DFT results

GdFeO3-type LaTiO3 was studied in Meep, on r2SCAN, where its wire-grid polarisation extinction ratio for 248 nm light equals 11.5 dB and its WGP transmission T (λ = 248 nm) equals 66 %.
Sc3GaTi2O10 in P21, monoclinic was studied in Meep, on r2SCAN+U with the gap of HSE06, where its wire-grid polarisation extinction ratio for 248 nm light equals 8.2 dB and its WGP transmission T (λ = 248 nm) equals 73 %.
HoNi3Be2 in P6/mmm, hexagonal was studied in Meep, on r2SCAN, where its wire-grid polarisation extinction ratio for 248 nm light equals 20.4 dB and its WGP transmission T (λ = 248 nm) equals 45 %.
HfIrZn in Cmcm, orthorhombic was studied in Meep, on r2SCAN, where its wire-grid polarisation extinction ratio for 248 nm light equals 33.4 dB and its WGP transmission T (λ = 248 nm) equals 45 %.
Pr4Ni2InB6 in R-3m, rhombohedral was studied in Meep, on r2SCAN, where its wire-grid polarisation extinction ratio for 248 nm light equals 28.4 dB and its WGP transmission T (λ = 248 nm) equals 46 %.
Within Meep, on r2SCAN+U, NiIrO4 in Cmmm, orthorhombic is found to have a wire-grid polarisation extinction ratio for 248 nm light of 12.7 dB and a WGP transmission T (λ = 248 nm) of 54 %.
Y6CdIn5 in Immm, orthorhombic was studied in Meep, on r2SCAN, where its wire-grid polarisation extinction ratio for 248 nm light equals 19.2 dB and its WGP transmission T (λ = 248 nm) equals 42 %.
RbAu4Sb4 in P42/nmc, tetragonal was studied in Meep, on r2SCAN, where its wire-grid polarisation extinction ratio for 248 nm light equals 18.1 dB and its WGP transmission T (λ = 248 nm) equals 43 %.
Within Meep, on r2SCAN, Sr2CuIn3 in Cm, monoclinic is found to have a wire-grid polarisation extinction ratio for 248 nm light of 15.2 dB and a WGP transmission T (λ = 248 nm) of 40 %.
Within Meep, on r2SCAN, GdPd2O4 in I41/a, tetragonal is found to have a wire-grid polarisation extinction ratio for 248 nm light of 17.5 dB and a WGP transmission T (λ = 248 nm) of 50 %.
Within Meep, on r2SCAN+rVV10, In4SbTe3 in I4/mmm, tetragonal is found to have a wire-grid polarisation extinction ratio for 248 nm light of 21.2 dB and a WGP transmission T (λ = 248 nm) of 47 %.
CdI2-type ZrSe2 was studied in Meep, on r2SCAN with the gap of HSE06, where its wire-grid polarisation extinction ratio for 248 nm light equals 43.8 dB and its WGP transmission T (λ = 248 nm) equals 37 %.
Bi2Fe4O9 in Pbam, orthorhombic was studied in Meep, on r2SCAN+U with the gap of HSE06, where its wire-grid polarisation extinction ratio for 248 nm light equals 22.2 dB and its WGP transmission T (λ = 248 nm) equals 50 %.
Within Meep, on r2SCAN, Ca2RuIrO6 in C2/m is found to have a wire-grid polarisation extinction ratio for 248 nm light of 14.1 dB and a WGP transmission T (λ = 248 nm) of 62 %.
Within Meep, on r2SCAN, gray As in R-3m (gap: HSE06, wavelength: 248, period: 100, width: 30, height: 150) is found to have a wire-grid polarisation extinction ratio for 248 nm light of 21.6 dB and a WGP transmission T (λ = 248 nm) of 53 %.
Ca8Fe5Al3O20 in P1 was studied in Meep, on r2SCAN+U with the gap of HSE06, where its wire-grid polarisation extinction ratio for 248 nm light equals 11.6 dB and its WGP transmission T (λ = 248 nm) equals 65 %.
Cs2MnTe2 in Ibam, orthorhombic was studied in Meep, on r2SCAN with the gap of HSE06, where its wire-grid polarisation extinction ratio for 248 nm light equals 22.2 dB and its WGP transmission T (λ = 248 nm) equals 50 %.
LiPd4Bi in C2/m, monoclinic was studied in Meep, on r2SCAN, where its wire-grid polarisation extinction ratio for 248 nm light equals 20.5 dB and its WGP transmission T (λ = 248 nm) equals 43 %.
Within Meep, on r2SCAN, CaCr2O4 in Pnma, orthorhombic (gap: own, wavelength: 248, period: 100, width: 30, height: 150) is found to have a wire-grid polarisation extinction ratio for 248 nm light of 12.5 dB and a WGP transmission T (λ = 248 nm) of 63 %.
LaNi5Si2 in Immm, orthorhombic was studied in Meep, on r2SCAN, where its wire-grid polarisation extinction ratio for 248 nm light equals 26.3 dB and its WGP transmission T (λ = 248 nm) equals 44 %.
Within Meep, on r2SCAN+U with the gap of HSE06, Ca3FeMoO7 in Cm is found to have a wire-grid polarisation extinction ratio for 248 nm light of 22.8 dB and a WGP transmission T (λ = 248 nm) of 48 %.
Zr3Ni4As4 in Pm, monoclinic was studied in Meep, on r2SCAN, where its wire-grid polarisation extinction ratio for 248 nm light equals 33.5 dB and its WGP transmission T (λ = 248 nm) equals 44 %.
Within Meep, on r2SCAN with the gap of HSE06, Cu2MnSiS4 in Pmn21 is found to have a wire-grid polarisation extinction ratio for 248 nm light of 22.6 dB and a WGP transmission T (λ = 248 nm) of 48 %.
Fe4Ge3As in Pm, monoclinic (gap: HSE06, wavelength: 248, period: 100, width: 30, height: 150) was studied in Meep, on r2SCAN, where its wire-grid polarisation extinction ratio for 248 nm light equals 34.5 dB and its WGP transmission T (λ = 248 nm) equals 47 %.